Relaxed structures from a DFT study of the ligand transfer F* + BI3 → I* + BFI2, which hands I to a top Zn atom (originally bonded to 4 F and 1 O) on fluorinated wurtzite ZnO(10-10), with 11.9 F per nm²

They can include metastable forms and reference structures, such as a clean host or a free molecule. Learned potentials proposed many of the starting structures, and made any amorphous part.

A slab (BF32I3O48Zn64), relaxed in r2SCAN+rVV10 with the first 72 atoms held:
148
Lattice="12.232 0 0 -5.4269 10.9622 0 0 0 30" pbc="T T F"
F 7.604 2.604 6
F 3.189 5.344 6
F -1.225 8.085 6
F 6.592 10.825 6
F 5.708 0.108 6.566
F 1.293 2.848 6.566
F 9.11 5.589 6.566
F 4.696 8.329 6.566
Zn 0.763 1.065 7.164
Zn 8.58 3.806 7.164
Zn 4.166 6.546 7.164
Zn -0.249 9.287 7.164
Zn 6.806 1.475 7.353
Zn 2.391 4.216 7.353
Zn -2.023 6.957 7.353
Zn 5.794 9.697 7.353
O 2.419 0.333 7.753
O 10.237 3.073 7.753
O 5.822 5.814 7.753
O 1.407 8.554 7.753
F 8.484 0.379 7.923
F 4.069 3.119 7.923
F -0.345 5.86 7.923
F 7.472 8.6 7.923
O 11.643 0.29 8.563
Zn 10.093 1.431 8.645
O 7.228 3.031 8.563
Zn 5.678 4.171 8.645
O 2.813 5.771 8.563
Zn 1.264 6.912 8.645
O -1.601 8.512 8.563
Zn -3.151 9.652 8.645
Zn 3.641 1.34 8.679
Zn -0.774 4.081 8.679
Zn 7.043 6.822 8.679
Zn 2.629 9.562 8.679
F 5.519 0.695 8.988
F 1.105 3.436 8.988
F 8.922 6.176 8.988
F 4.507 8.917 8.988
Zn 12.2 0.006 10.413
Zn 7.785 2.747 10.413
Zn 3.371 5.487 10.413
Zn -1.044 8.228 10.413
O 9.46 1.704 10.505
O 5.045 4.444 10.505
O 0.63 7.185 10.505
O -3.784 9.925 10.505
O 3.331 1.725 10.573
O -1.083 4.466 10.573
O 6.734 7.206 10.573
O 2.319 9.947 10.573
Zn 6.114 0.017 10.766
Zn 1.699 2.757 10.766
Zn -2.716 5.498 10.766
Zn 5.102 8.238 10.766
Zn 9.171 0.023 11.44
Zn 10.832 2.724 11.447
Zn 4.756 2.763 11.44
Zn 0.342 5.504 11.44
Zn 6.417 5.465 11.447
Zn -4.073 8.244 11.44
Zn 2.002 8.205 11.447
Zn -2.412 10.946 11.447
O 0.27 1.677 11.48
O 6.446 1.766 11.519
O 8.087 4.417 11.48
O 2.031 4.507 11.519
O -2.384 7.247 11.519
O 3.673 7.158 11.48
O -0.742 9.898 11.48
O 5.433 9.988 11.519
O 2.478 0.31 13.337
O 8.641 0.394 13.302
Zn 0.793 1.329 13.34
O 10.27 3.004 13.327
O 4.259 3.136 13.315
O -0.176 5.842 13.343
Zn 4.24 6.776 13.324
O 1.455 8.532 13.313
O 7.662 8.584 13.321
Zn -0.216 9.578 13.344
Zn 6.964 1.414 13.379
Zn 2.578 4.149 13.372
Zn 8.615 4.089 13.372
O 5.937 5.777 13.363
Zn -1.849 6.899 13.383
Zn 6.001 9.628 13.372
Zn -0.535 4.088 14.046
Zn 2.903 9.592 14.002
Zn 3.908 1.386 14.067
Zn 7.417 6.814 14.107
O 4.531 8.556 14.133
O 5.543 0.348 14.236
O 1.136 3.088 14.196
O 11.637 0.367 14.311
O 7.265 3.066 14.338
O 2.848 5.828 14.322
O 9.051 5.776 14.3
O -1.575 8.589 14.292
Zn 9.944 1.368 14.423
Zn 5.596 4.112 14.44
Zn 1.18 6.875 14.372
Zn -3.258 9.606 14.43
F 3.282 2.07 15.837
F 6.695 7.564 15.803
F 2.316 10.243 15.793
F -1.205 4.135 15.937
Zn 4.819 8.155 16.005
Zn 1.417 2.728 16.083
Zn 0.427 10.913 16.136
Zn 0.018 0.154 16.17
Zn 7.851 2.838 16.217
Zn 3.452 5.571 16.182
O 0.637 7.297 16.197
Zn -1.005 8.331 16.17
O -3.857 10.016 16.241
O 9.363 1.602 16.346
O 4.969 4.413 16.271
Zn 9.409 5.51 16.295
F -2.821 7.502 16.536
F 5.214 9.964 16.689
F 6.223 1.767 16.831
F 1.765 4.541 16.886
O 7.937 4.557 16.92
O 3.623 7.233 17.042
O 0.179 1.794 17.088
O -0.853 9.973 17.061
Zn 8.978 0.016 17.448
Zn 10.74 2.598 17.395
Zn 7.883 8.441 17.432
Zn 4.603 2.864 17.492
Zn 0.348 5.822 17.471
Zn 6.337 5.256 17.634
Zn 1.993 8.048 17.576
Zn -2.503 10.722 17.637
F -1.481 5.796 17.793
F 2.168 9.839 18.203
F 3.466 1.534 18.276
F 6.816 7.051 18.252
F 5.441 4.002 18.82
F 1.257 6.767 18.85
F -3.542 9.551 18.8
F 7.873 1.538 19.088
I 9.977 3.604 19.638
I 4.897 10.909 19.796
B 8.771 1.669 20.107
I 7.942 1.744 22.108

A slab (BF32I3O48Zn64), relaxed in r2SCAN+rVV10 with the first 72 atoms held:
148
Lattice="12.232 0 0 -5.4269 10.9622 0 0 0 30" pbc="T T F"
F 7.604 2.604 6
F 3.189 5.344 6
F -1.225 8.085 6
F 6.592 10.825 6
F 5.708 0.108 6.566
F 1.293 2.848 6.566
F 9.11 5.589 6.566
F 4.696 8.329 6.566
Zn 0.763 1.065 7.164
Zn 8.58 3.806 7.164
Zn 4.166 6.546 7.164
Zn -0.249 9.287 7.164
Zn 6.806 1.475 7.353
Zn 2.391 4.216 7.353
Zn -2.023 6.957 7.353
Zn 5.794 9.697 7.353
O 2.419 0.333 7.753
O 10.237 3.073 7.753
O 5.822 5.814 7.753
O 1.407 8.554 7.753
F 8.484 0.379 7.923
F 4.069 3.119 7.923
F -0.345 5.86 7.923
F 7.472 8.6 7.923
O 11.643 0.29 8.563
Zn 10.093 1.431 8.645
O 7.228 3.031 8.563
Zn 5.678 4.171 8.645
O 2.813 5.771 8.563
Zn 1.264 6.912 8.645
O -1.601 8.512 8.563
Zn -3.151 9.652 8.645
Zn 3.641 1.34 8.679
Zn -0.774 4.081 8.679
Zn 7.043 6.822 8.679
Zn 2.629 9.562 8.679
F 5.519 0.695 8.988
F 1.105 3.436 8.988
F 8.922 6.176 8.988
F 4.507 8.917 8.988
Zn 12.2 0.006 10.413
Zn 7.785 2.747 10.413
Zn 3.371 5.487 10.413
Zn -1.044 8.228 10.413
O 9.46 1.704 10.505
O 5.045 4.444 10.505
O 0.63 7.185 10.505
O -3.784 9.925 10.505
O 3.331 1.725 10.573
O -1.083 4.466 10.573
O 6.734 7.206 10.573
O 2.319 9.947 10.573
Zn 6.114 0.017 10.766
Zn 1.699 2.757 10.766
Zn -2.716 5.498 10.766
Zn 5.102 8.238 10.766
Zn 9.171 0.023 11.44
Zn 10.832 2.724 11.447
Zn 4.756 2.763 11.44
Zn 0.342 5.504 11.44
Zn 6.417 5.465 11.447
Zn -4.073 8.244 11.44
Zn 2.002 8.205 11.447
Zn -2.412 10.946 11.447
O 0.27 1.677 11.48
O 6.446 1.766 11.519
O 8.087 4.417 11.48
O 2.031 4.507 11.519
O -2.384 7.247 11.519
O 3.673 7.158 11.48
O -0.742 9.898 11.48
O 5.433 9.988 11.519
O 2.471 0.307 13.337
O 8.669 0.379 13.32
O 4.248 3.129 13.313
O -0.172 5.845 13.331
O 5.92 5.761 13.35
Zn 4.231 6.773 13.317
O 1.459 8.521 13.322
O 7.664 8.594 13.316
Zn -0.21 9.574 13.345
Zn 0.786 1.347 13.351
Zn 6.99 1.399 13.367
O 10.311 3.025 13.382
Zn 2.562 4.138 13.379
Zn 8.621 4.058 13.35
Zn -1.819 6.921 13.364
Zn 5.993 9.628 13.37
Zn 2.921 9.574 14.01
Zn 3.902 1.382 14.062
Zn -0.537 4.138 14.149
Zn 7.376 6.824 14.054
O 5.55 0.355 14.222
O 1.111 3.099 14.224
O 9.026 5.802 14.192
O 4.55 8.533 14.153
O 11.665 0.34 14.318
O 7.278 3.048 14.326
O 2.85 5.824 14.299
O -1.563 8.587 14.32
Zn 5.612 4.09 14.425
Zn 1.178 6.856 14.386
Zn -3.252 9.603 14.427
Zn 9.986 1.359 14.469
F 3.252 2.019 15.839
F 6.742 7.496 15.819
F 2.268 10.099 15.823
Zn 4.855 8.098 16.023
Zn 1.381 2.72 16.12
F -1.026 4.742 16.097
Zn 9.325 5.501 16.115
Zn 3.486 5.571 16.143
Zn 0.439 10.949 16.11
Zn 0.05 0.077 16.181
Zn 7.91 2.802 16.203
O 4.983 4.386 16.247
O 0.623 7.164 16.225
Zn -0.92 8.318 16.172
O 9.363 1.56 16.339
O -3.821 9.926 16.267
F -2.626 7.352 16.704
F 5.273 9.88 16.703
F 1.902 4.501 16.811
O 7.907 4.568 16.8
F 6.26 1.76 16.891
O 0.092 1.761 17.011
O 3.61 7.215 17.047
O -0.786 9.962 17.058
Zn 3.59 10.89 17.395
Zn 4.579 2.85 17.455
Zn 0.348 5.684 17.525
Zn 7.973 8.358 17.463
Zn 6.336 5.217 17.619
Zn 1.969 8.035 17.568
Zn -2.445 10.668 17.65
Zn 10.703 2.149 17.91
F 3.475 1.505 18.274
F 6.905 6.973 18.267
F 2.341 9.78 18.297
F -1.945 5.774 18.615
F 10.228 0.48 18.788
F 5.405 3.988 18.801
F 0.927 7.02 18.826
F -3.407 9.453 18.815
I 0.232 3.965 19.597
I 8.912 3.28 19.656
B -1.889 5.06 19.784
I -2.103 6.222 21.589

A slab (BF32I3O48Zn64), relaxed in r2SCAN+rVV10 with the first 72 atoms held:
148
Lattice="12.232 0 0 -5.4269 10.9622 0 0 0 30" pbc="T T F"
F 7.604 2.604 6
F 3.189 5.344 6
F -1.225 8.085 6
F 6.592 10.825 6
F 5.708 0.108 6.566
F 1.293 2.848 6.566
F 9.11 5.589 6.566
F 4.696 8.329 6.566
Zn 0.763 1.065 7.164
Zn 8.58 3.806 7.164
Zn 4.166 6.546 7.164
Zn -0.249 9.287 7.164
Zn 6.806 1.475 7.353
Zn 2.391 4.216 7.353
Zn -2.023 6.957 7.353
Zn 5.794 9.697 7.353
O 2.419 0.333 7.753
O 10.237 3.073 7.753
O 5.822 5.814 7.753
O 1.407 8.554 7.753
F 8.484 0.379 7.923
F 4.069 3.119 7.923
F -0.345 5.86 7.923
F 7.472 8.6 7.923
O 11.643 0.29 8.563
Zn 10.093 1.431 8.645
O 7.228 3.031 8.563
Zn 5.678 4.171 8.645
O 2.813 5.771 8.563
Zn 1.264 6.912 8.645
O -1.601 8.512 8.563
Zn -3.151 9.652 8.645
Zn 3.641 1.34 8.679
Zn -0.774 4.081 8.679
Zn 7.043 6.822 8.679
Zn 2.629 9.562 8.679
F 5.519 0.695 8.988
F 1.105 3.436 8.988
F 8.922 6.176 8.988
F 4.507 8.917 8.988
Zn 12.2 0.006 10.413
Zn 7.785 2.747 10.413
Zn 3.371 5.487 10.413
Zn -1.044 8.228 10.413
O 9.46 1.704 10.505
O 5.045 4.444 10.505
O 0.63 7.185 10.505
O -3.784 9.925 10.505
O 3.331 1.725 10.573
O -1.083 4.466 10.573
O 6.734 7.206 10.573
O 2.319 9.947 10.573
Zn 6.114 0.017 10.766
Zn 1.699 2.757 10.766
Zn -2.716 5.498 10.766
Zn 5.102 8.238 10.766
Zn 9.171 0.023 11.44
Zn 10.832 2.724 11.447
Zn 4.756 2.763 11.44
Zn 0.342 5.504 11.44
Zn 6.417 5.465 11.447
Zn -4.073 8.244 11.44
Zn 2.002 8.205 11.447
Zn -2.412 10.946 11.447
O 0.27 1.677 11.48
O 6.446 1.766 11.519
O 8.087 4.417 11.48
O 2.031 4.507 11.519
O -2.384 7.247 11.519
O 3.673 7.158 11.48
O -0.742 9.898 11.48
O 5.433 9.988 11.519
O 2.471 0.312 13.335
O 8.66 0.388 13.313
Zn 0.792 1.354 13.349
O 4.241 3.13 13.315
Zn 8.614 4.041 13.345
O -0.163 5.855 13.341
Zn 4.219 6.748 13.316
O 1.465 8.522 13.319
O 7.673 8.599 13.312
Zn -0.197 9.582 13.341
Zn 6.981 1.407 13.378
O 10.311 3.027 13.381
Zn 2.547 4.134 13.386
O 5.918 5.749 13.351
Zn -1.823 6.915 13.371
Zn 6.007 9.639 13.364
Zn 7.393 6.817 14.014
Zn 2.935 9.572 13.992
Zn 3.894 1.387 14.08
O 4.559 8.527 14.1
O 5.544 0.361 14.229
O 1.098 3.098 14.238
Zn -0.545 4.147 14.154
O 9.026 5.774 14.195
O 11.662 0.357 14.309
O 2.847 5.809 14.323
O -1.555 8.595 14.297
O 7.274 3.055 14.354
Zn 5.595 4.085 14.437
Zn 1.189 6.867 14.403
Zn -3.242 9.607 14.426
Zn 9.975 1.362 14.459
F 6.785 7.47 15.784
F 2.265 10.12 15.793
F 3.23 2.024 15.85
Zn 4.903 8.061 15.947
Zn 1.356 2.724 16.141
F -1.032 4.759 16.103
Zn 9.279 5.48 16.129
Zn 0.424 10.929 16.118
Zn 0.033 0.1 16.171
Zn 7.905 2.792 16.229
Zn 3.448 5.503 16.187
O 0.66 7.252 16.243
Zn -0.931 8.334 16.158
O 9.349 1.527 16.332
O 4.992 4.359 16.275
O -3.838 9.956 16.254
F -2.715 7.39 16.518
F 5.26 9.868 16.603
F 1.787 4.516 16.82
F 6.274 1.729 16.907
O 7.978 4.503 16.969
O 3.73 7.164 17.012
O 0.11 1.749 17.082
O -0.83 9.972 17.055
Zn 3.543 10.802 17.336
Zn 7.946 8.372 17.423
Zn 4.607 2.831 17.495
Zn 0.254 5.771 17.504
Zn 6.345 5.216 17.636
Zn 2.087 7.925 17.589
Zn -2.484 10.701 17.633
Zn 10.666 2.029 17.871
F 6.87 6.999 18.237
F 3.478 1.504 18.288
F 2.276 9.7 18.263
F 10.187 0.321 18.723
F 5.48 3.946 18.823
F 1.533 6.51 18.766
F -3.413 9.437 18.79
F 0.01 4.166 19.027
I -1.637 6.659 19.318
I 9.543 3.202 19.88
B -0.851 4.607 20.03
I 0.004 4.645 22.015

A slab (BF32I3O48Zn64), relaxed in r2SCAN+rVV10 with the first 72 atoms held:
148
Lattice="12.232 0 0 -5.4269 10.9622 0 0 0 30" pbc="T T F"
F 7.604 2.604 6
F 3.189 5.344 6
F -1.225 8.085 6
F 6.592 10.825 6
F 5.708 0.108 6.566
F 1.293 2.848 6.566
F 9.11 5.589 6.566
F 4.696 8.329 6.566
Zn 0.763 1.065 7.164
Zn 8.58 3.806 7.164
Zn 4.166 6.546 7.164
Zn -0.249 9.287 7.164
Zn 6.806 1.475 7.353
Zn 2.391 4.216 7.353
Zn -2.023 6.957 7.353
Zn 5.794 9.697 7.353
O 2.419 0.333 7.753
O 10.237 3.073 7.753
O 5.822 5.814 7.753
O 1.407 8.554 7.753
F 8.484 0.379 7.923
F 4.069 3.119 7.923
F -0.345 5.86 7.923
F 7.472 8.6 7.923
O 11.643 0.29 8.563
Zn 10.093 1.431 8.645
O 7.228 3.031 8.563
Zn 5.678 4.171 8.645
O 2.813 5.771 8.563
Zn 1.264 6.912 8.645
O -1.601 8.512 8.563
Zn -3.151 9.652 8.645
Zn 3.641 1.34 8.679
Zn -0.774 4.081 8.679
Zn 7.043 6.822 8.679
Zn 2.629 9.562 8.679
F 5.519 0.695 8.988
F 1.105 3.436 8.988
F 8.922 6.176 8.988
F 4.507 8.917 8.988
Zn 12.2 0.006 10.413
Zn 7.785 2.747 10.413
Zn 3.371 5.487 10.413
Zn -1.044 8.228 10.413
O 9.46 1.704 10.505
O 5.045 4.444 10.505
O 0.63 7.185 10.505
O -3.784 9.925 10.505
O 3.331 1.725 10.573
O -1.083 4.466 10.573
O 6.734 7.206 10.573
O 2.319 9.947 10.573
Zn 6.114 0.017 10.766
Zn 1.699 2.757 10.766
Zn -2.716 5.498 10.766
Zn 5.102 8.238 10.766
Zn 9.171 0.023 11.44
Zn 10.832 2.724 11.447
Zn 4.756 2.763 11.44
Zn 0.342 5.504 11.44
Zn 6.417 5.465 11.447
Zn -4.073 8.244 11.44
Zn 2.002 8.205 11.447
Zn -2.412 10.946 11.447
O 0.27 1.677 11.48
O 6.446 1.766 11.519
O 8.087 4.417 11.48
O 2.031 4.507 11.519
O -2.384 7.247 11.519
O 3.673 7.158 11.48
O -0.742 9.898 11.48
O 5.433 9.988 11.519
O 2.478 0.31 13.337
O 8.641 0.394 13.302
Zn 0.793 1.33 13.34
O 10.271 3.004 13.328
O 4.259 3.135 13.315
O -0.176 5.843 13.343
Zn 4.24 6.777 13.324
O 1.454 8.532 13.313
O 7.662 8.583 13.321
Zn -0.217 9.579 13.344
Zn 6.963 1.415 13.378
Zn 2.579 4.149 13.372
Zn 8.616 4.089 13.372
O 5.937 5.777 13.362
Zn -1.849 6.899 13.383
Zn 6 9.628 13.372
Zn -0.535 4.088 14.046
Zn 2.903 9.592 14.002
Zn 3.908 1.386 14.069
Zn 7.417 6.813 14.107
O 4.53 8.555 14.134
O 5.544 0.348 14.236
O 1.136 3.088 14.196
O 11.637 0.367 14.311
O 7.265 3.066 14.337
O 2.848 5.827 14.322
O 9.051 5.776 14.301
O -1.576 8.59 14.292
Zn 9.945 1.368 14.423
Zn 5.596 4.112 14.439
Zn 1.181 6.875 14.373
Zn -3.259 9.606 14.429
F 3.281 2.072 15.838
F 6.696 7.563 15.803
F 2.317 10.243 15.793
F -1.202 4.138 15.937
Zn 4.82 8.154 16.005
Zn 1.417 2.73 16.083
Zn 0.43 10.912 16.136
Zn 0.019 0.155 16.17
Zn 7.85 2.839 16.216
Zn 3.454 5.571 16.181
O 0.636 7.297 16.197
Zn -1.005 8.332 16.17
O -3.856 10.015 16.241
O 9.364 1.602 16.347
O 4.971 4.413 16.27
Zn 9.411 5.508 16.296
F -2.819 7.501 16.538
F 5.216 9.964 16.688
F 6.224 1.767 16.833
F 1.766 4.542 16.887
O 7.94 4.556 16.921
O 3.624 7.233 17.042
O 0.179 1.795 17.088
O -0.852 9.974 17.061
Zn 8.98 0.016 17.45
Zn 10.74 2.596 17.399
Zn 7.885 8.441 17.432
Zn 4.604 2.866 17.492
Zn 0.348 5.822 17.47
Zn 6.34 5.257 17.635
Zn 1.995 8.047 17.576
Zn -2.501 10.723 17.637
F -1.481 5.794 17.798
F 2.172 9.838 18.203
F 3.468 1.535 18.275
F 6.817 7.053 18.252
F 5.443 4.003 18.82
F 1.256 6.768 18.85
F -3.539 9.552 18.8
F 7.874 1.535 19.095
I 9.976 3.605 19.64
I 4.905 10.91 19.794
B 8.775 1.668 20.111
I 7.952 1.737 22.115

A slab (BF32I3O48Zn64), relaxed in r2SCAN+rVV10 with the first 72 atoms held:
148
Lattice="12.232 0 0 -5.4269 10.9622 0 0 0 30" pbc="T T F"
F 7.604 2.604 6
F 3.189 5.344 6
F -1.225 8.085 6
F 6.592 10.825 6
F 5.708 0.108 6.566
F 1.293 2.848 6.566
F 9.11 5.589 6.566
F 4.696 8.329 6.566
Zn 0.763 1.065 7.164
Zn 8.58 3.806 7.164
Zn 4.166 6.546 7.164
Zn -0.249 9.287 7.164
Zn 6.806 1.475 7.353
Zn 2.391 4.216 7.353
Zn -2.023 6.957 7.353
Zn 5.794 9.697 7.353
O 2.419 0.333 7.753
O 10.237 3.073 7.753
O 5.822 5.814 7.753
O 1.407 8.554 7.753
F 8.484 0.379 7.923
F 4.069 3.119 7.923
F -0.345 5.86 7.923
F 7.472 8.6 7.923
O 11.643 0.29 8.563
Zn 10.093 1.431 8.645
O 7.228 3.031 8.563
Zn 5.678 4.171 8.645
O 2.813 5.771 8.563
Zn 1.264 6.912 8.645
O -1.601 8.512 8.563
Zn -3.151 9.652 8.645
Zn 3.641 1.34 8.679
Zn -0.774 4.081 8.679
Zn 7.043 6.822 8.679
Zn 2.629 9.562 8.679
F 5.519 0.695 8.988
F 1.105 3.436 8.988
F 8.922 6.176 8.988
F 4.507 8.917 8.988
Zn 12.2 0.006 10.413
Zn 7.785 2.747 10.413
Zn 3.371 5.487 10.413
Zn -1.044 8.228 10.413
O 9.46 1.704 10.505
O 5.045 4.444 10.505
O 0.63 7.185 10.505
O -3.784 9.925 10.505
O 3.331 1.725 10.573
O -1.083 4.466 10.573
O 6.734 7.206 10.573
O 2.319 9.947 10.573
Zn 6.114 0.017 10.766
Zn 1.699 2.757 10.766
Zn -2.716 5.498 10.766
Zn 5.102 8.238 10.766
Zn 9.171 0.023 11.44
Zn 10.832 2.724 11.447
Zn 4.756 2.763 11.44
Zn 0.342 5.504 11.44
Zn 6.417 5.465 11.447
Zn -4.073 8.244 11.44
Zn 2.002 8.205 11.447
Zn -2.412 10.946 11.447
O 0.27 1.677 11.48
O 6.446 1.766 11.519
O 8.087 4.417 11.48
O 2.031 4.507 11.519
O -2.384 7.247 11.519
O 3.673 7.158 11.48
O -0.742 9.898 11.48
O 5.433 9.988 11.519
O 2.469 0.29 13.334
O 8.636 0.388 13.305
Zn 0.787 1.309 13.339
O 10.285 3.021 13.326
O 4.262 3.145 13.308
O -0.173 5.847 13.342
Zn 4.236 6.815 13.349
O 1.467 8.522 13.33
O 7.665 8.577 13.321
Zn -0.213 9.552 13.331
Zn 6.965 1.416 13.37
Zn 8.623 4.1 13.369
Zn 2.585 4.162 13.364
O 5.929 5.798 13.366
Zn -1.852 6.897 13.388
Zn 5.992 9.597 13.369
Zn 3.895 1.391 14.02
Zn -0.507 4.089 14.045
Zn 7.403 6.821 14.142
Zn 2.881 9.608 14.052
O 5.527 0.345 14.185
O 1.154 3.073 14.172
O 4.516 8.585 14.205
O 11.627 0.337 14.302
O 7.266 3.072 14.31
O 2.85 5.831 14.318
O 9.042 5.781 14.305
O -1.552 8.579 14.311
Zn 9.959 1.372 14.385
Zn 5.6 4.121 14.433
Zn 1.175 6.865 14.403
Zn -3.244 9.583 14.437
F 3.325 2.022 15.824
F 6.681 7.654 15.811
F 2.256 10.309 15.841
F -1.121 4.183 15.957
Zn 0.012 0.085 16.145
Zn 1.472 2.702 16.053
Zn 4.813 8.248 16.105
Zn 0.322 10.926 16.071
Zn 7.84 2.839 16.181
Zn 3.473 5.538 16.164
O 0.627 7.224 16.242
Zn -0.986 8.295 16.201
O -3.839 9.994 16.245
O 9.408 1.661 16.295
O 4.99 4.386 16.268
Zn 9.397 5.518 16.3
F -2.837 7.516 16.482
F 6.197 1.765 16.756
F 1.771 4.513 16.867
O 7.94 4.54 16.904
F 5.153 10.06 16.909
O 0.245 1.728 17.018
O 3.67 7.173 17.047
O -0.837 9.945 17.093
Zn 10.815 2.581 17.304
Zn 8.849 0.148 17.436
Zn 4.601 2.856 17.484
Zn 0.268 5.712 17.508
Zn 7.907 8.421 17.458
Zn 2.014 7.902 17.611
Zn -2.503 10.713 17.631
Zn 6.359 5.22 17.679
F -1.572 5.837 17.804
F 6.836 7.026 18.246
F 3.479 1.518 18.274
F 2.524 9.615 18.274
F 5.407 3.991 18.835
F -3.511 9.534 18.81
F 1.239 6.639 18.865
I 7.946 1.416 19.661
I -1.082 3.299 19.736
F 8.309 4.478 19.725
B 8.855 3.468 20.382
I 8.76 3.53 22.557

A slab (BF32I3O48Zn64), relaxed in r2SCAN+rVV10 with the first 72 atoms held:
148
Lattice="12.232 0 0 -5.4269 10.9622 0 0 0 30" pbc="T T F"
F 7.604 2.604 6
F 3.189 5.344 6
F -1.225 8.085 6
F 6.592 10.825 6
F 5.708 0.108 6.566
F 1.293 2.848 6.566
F 9.11 5.589 6.566
F 4.696 8.329 6.566
Zn 0.763 1.065 7.164
Zn 8.58 3.806 7.164
Zn 4.166 6.546 7.164
Zn -0.249 9.287 7.164
Zn 6.806 1.475 7.353
Zn 2.391 4.216 7.353
Zn -2.023 6.957 7.353
Zn 5.794 9.697 7.353
O 2.419 0.333 7.753
O 10.237 3.073 7.753
O 5.822 5.814 7.753
O 1.407 8.554 7.753
F 8.484 0.379 7.923
F 4.069 3.119 7.923
F -0.345 5.86 7.923
F 7.472 8.6 7.923
O 11.643 0.29 8.563
Zn 10.093 1.431 8.645
O 7.228 3.031 8.563
Zn 5.678 4.171 8.645
O 2.813 5.771 8.563
Zn 1.264 6.912 8.645
O -1.601 8.512 8.563
Zn -3.151 9.652 8.645
Zn 3.641 1.34 8.679
Zn -0.774 4.081 8.679
Zn 7.043 6.822 8.679
Zn 2.629 9.562 8.679
F 5.519 0.695 8.988
F 1.105 3.436 8.988
F 8.922 6.176 8.988
F 4.507 8.917 8.988
Zn 12.2 0.006 10.413
Zn 7.785 2.747 10.413
Zn 3.371 5.487 10.413
Zn -1.044 8.228 10.413
O 9.46 1.704 10.505
O 5.045 4.444 10.505
O 0.63 7.185 10.505
O -3.784 9.925 10.505
O 3.331 1.725 10.573
O -1.083 4.466 10.573
O 6.734 7.206 10.573
O 2.319 9.947 10.573
Zn 6.114 0.017 10.766
Zn 1.699 2.757 10.766
Zn -2.716 5.498 10.766
Zn 5.102 8.238 10.766
Zn 9.171 0.023 11.44
Zn 10.832 2.724 11.447
Zn 4.756 2.763 11.44
Zn 0.342 5.504 11.44
Zn 6.417 5.465 11.447
Zn -4.073 8.244 11.44
Zn 2.002 8.205 11.447
Zn -2.412 10.946 11.447
O 0.27 1.677 11.48
O 6.446 1.766 11.519
O 8.087 4.417 11.48
O 2.031 4.507 11.519
O -2.384 7.247 11.519
O 3.673 7.158 11.48
O -0.742 9.898 11.48
O 5.433 9.988 11.519
O 2.471 0.307 13.337
O 8.669 0.379 13.32
O 4.247 3.129 13.313
O -0.172 5.845 13.331
O 5.919 5.761 13.35
Zn 4.231 6.774 13.317
O 1.459 8.521 13.322
O 7.664 8.594 13.316
Zn -0.21 9.573 13.345
Zn 0.785 1.347 13.351
Zn 6.99 1.399 13.367
O 10.312 3.025 13.382
Zn 2.563 4.138 13.379
Zn 8.621 4.058 13.35
Zn -1.819 6.92 13.364
Zn 5.993 9.628 13.37
Zn 2.921 9.574 14.009
Zn 3.902 1.381 14.062
Zn -0.537 4.138 14.149
Zn 7.376 6.824 14.054
O 5.55 0.355 14.222
O 1.112 3.099 14.223
O 9.026 5.802 14.192
O 4.55 8.533 14.153
O 11.666 0.34 14.318
O 7.278 3.048 14.326
O 2.85 5.824 14.299
O -1.563 8.586 14.32
Zn 5.612 4.09 14.424
Zn 1.179 6.856 14.386
Zn -3.253 9.603 14.427
Zn 9.986 1.359 14.469
F 3.252 2.019 15.838
F 6.742 7.496 15.819
F 2.268 10.099 15.823
Zn 4.856 8.099 16.023
Zn 1.381 2.719 16.12
F -1.024 4.742 16.096
Zn 9.326 5.5 16.115
Zn 3.487 5.571 16.143
Zn 0.439 10.948 16.11
Zn 0.05 0.077 16.182
Zn 7.909 2.801 16.202
O 4.983 4.387 16.247
O 0.623 7.164 16.226
Zn -0.92 8.317 16.172
O 9.363 1.559 16.339
O -3.822 9.926 16.267
F -2.626 7.351 16.704
F 5.274 9.88 16.705
F 1.903 4.5 16.81
O 7.909 4.567 16.801
F 6.26 1.76 16.891
O 0.092 1.761 17.011
O 3.611 7.214 17.047
O -0.786 9.961 17.058
Zn 3.589 10.89 17.395
Zn 4.578 2.85 17.454
Zn 0.348 5.683 17.525
Zn 7.973 8.357 17.463
Zn 6.337 5.217 17.618
Zn 1.97 8.034 17.568
Zn -2.445 10.668 17.65
Zn 10.704 2.15 17.91
F 3.476 1.505 18.274
F 6.908 6.971 18.268
F 2.339 9.78 18.296
F -1.935 5.776 18.612
F 10.226 0.482 18.79
F 5.408 3.987 18.8
F 0.929 7.018 18.827
F -3.408 9.453 18.815
I 0.237 3.963 19.598
I 8.919 3.287 19.659
B -1.88 5.065 19.784
I -2.096 6.229 21.586
